DFT results

According to AM05, Ga4BP5 (I-4m2) has a calculated minimum vertical band gap of 0.636 eV. According to DFT (PBEsol), CuIn3As2Se2 (P-4m2) has a frequency of the lowest Γ-point optical mode (negative values denote imaginary frequencies) of 41.28 cm^-1, a mean κ_lat (T = 300 K) of 8.297 W/(m K), a κ_L (⊥ c, 300 K) of 8.933 W/(m K), a κ_L along the c axis at 300 K of 7.026 W/(m K) and a directionally averaged lattice thermal conductivity at 300 K without isotope scattering of 8.337 W/(m K). At the DFT (r2SCAN) level, Hg6S5Se (P3m1) (remark: without LO-TO splitting) shows a top zone-centre optical mode of 279 cm^-1. At the r2SCAN+rVV10 level, Mg3Y6Cu2Ni (Cmmm) shows a density of states within about 0.4 eV of the Fermi energy of 0.701 states/eV per atom and an enthalpy of mixing ΔH_mix from the P4/mmm end members MgY2Cu and MgY2Ni of -4.190 meV/atom. At the DFT (r2SCAN) level, Ag2CuAsTe4 (I-4) ((110) biaxial strain, ε = -1%) shows a density of states within about 0.2 eV of the Fermi energy of 0.210 states/eV per atom, a strain-induced change in total energy of 1.306 meV/atom and a direction-averaged in-plane stress σ_ip (positive for tension) of -0.717 GPa. At the PET-OMat-S (machine-learned potential) level, NaAsS2 (Pm) shows a frequency of the lowest Γ-point optical mode (negative values denote imaginary frequencies) of 89.22 cm^-1. At the DFT (PBEsol) level, CoNi2Fe3 (C2/m) shows a magnetic moment per atom of 1.7 μB per atom. At the HISS level, Y2BiO2 (I4/mmm) (+1.5% uniaxial strain along [100]) (remark: without LO-TO splitting) shows a top zone-centre optical mode of 551 cm^-1. According to GAM, VRh (Cmmm) has a density of states within about 0.2 eV of the Fermi energy of 1.028 states/eV per atom and a mean Fermi speed of 2.289 10⁵ m/s. According to DFT (PBEsol), MgYPt4 (F-43m) has a bulk elastic modulus of 182 GPa. At the hybrid DFT (HSE06) level, LiAu2SbS4 (I-4) (at the lattice parameters of LiAg2SbS4) shows a calculated E_gap of 0.9 eV. According to SevenNet-l3i5 (machine-learned potential), CuNi3 (Fmmm) has a volume of 11 Å³ per atom. According to DFT (PBEsol), Li2CaGeSe2S2 (Fmm2) has a polycrystalline transverse sound velocity of 2.349 km s⁻¹ and an elastic Debye temperature θ_D of 284.3 K. According to DFT (r2SCAN), Zn2TeSe (Cm) has a hole effective mass (harmonic mean over directions) of 0.389 m_0, a G_Hill of 6.79 GPa, an E_Hill of 18.61 GPa, a maximum phonon frequency at Γ (simulation cell) of 233.2 cm^-1, an enthalpy of mixing ΔH_mix from the I4/m end members ZnSe and ZnTe of 21.46 meV/atom and a VRH Poisson's ratio of 0.371. At the DFT (PBEsol) level, YIrCoO6 (P312) (remark: not the ground state) shows a magnetic moment per atom of 0.3 μB per atom. According to MACE-MPA-0 (machine-learned potential), Sr2CuSi (R3m) has a bulk elastic modulus of 26 GPa. According to DFT (PBEsol), awaruite (Ni3Fe) (-3% [110] uniaxial strain, lateral dimensions fixed) has a frequency of the lowest Γ-point optical mode (negative values denote imaginary frequencies) of 216.1 cm^-1. At the r2SCAN+D3(BJ)-ATM level, SrGaAlTe2S2 (Pnc2) shows a volume of 28 Å³ per atom. At the DFT (r2SCAN) level, Na2PdF3Br (Amm2) shows a calculated E_gap of 0.5 eV. According to r2SCAN+rVV10, Cu2GeS3 (Imm2) has a density of states within about 0.2 eV of the Fermi energy of 0.059 states/eV per atom. At the hybrid DFT (HSE06) level, Sc2Pd2AgAu (Amm2) shows a calculated E_gap of 0.0 eV. At the SevenNet-l3i5 (machine-learned potential) level, Zr6PtBi2 (P-62m) shows a ΔH_f of -0.5 eV per atom. According to DFT (r2SCAN), NbW2CN2 (Amm2) has a density of states within about 0.2 eV of the Fermi energy of 0.342 states/eV per atom, an unscreened plasma energy averaged over polarisation directions of 4.382 eV and a directionally averaged resistivity–mean free path product of 12.57 10⁻¹⁶ Ω m². At the DFT (PBEsol) level, L10 TiIr (remark: without LO-TO splitting) shows a top zone-centre optical mode of 202 cm^-1. At the rVV10 level, MgTaIrZn (F-43m) shows a ΔH_f of -0.3 eV per atom. According to DFT (r2SCAN), InAlB2N4 (Pm) (uniaxially strained by -0.75% along [001]) has a strain-induced change in total energy of 0.699 meV/atom and a uniaxial stress (+ tensile, − compressive) of -3.087 GPa. According to PET-MAD-S 1.6+D3(BJ) (machine-learned potential), BaCa2Sb2 (P-3m1) has a frequency of the lowest Γ-point optical mode (negative values denote imaginary frequencies) of 76.55 cm^-1. According to optB86b-vdW, Ca5Bi2O2 (P4/mmm) has an average electron effective mass of 0.18 m_0. According to DFT (PBEsol), CaAlInO4 (P21/m) has an orientationally averaged electronic relative permittivity ε_r,∞ of 3.803 and a zero-frequency electronic refractive index (directional average) of 1.950. According to r2SCANh, BeHg3S2Se2 (Fmm2) ((001) biaxial strain, ε = +1%) has a volume of 24 Å³ per atom. At the vdW-DF-cx level, Mg3ZnO4 (P4/mmm) shows a calculated minimum vertical band gap of 3.672 eV. According to DFT (PBEsol), InSbS4 (C2/m) (remark: doubtful) has a hole effective mass (harmonic mean over directions) of 0.832 m_0.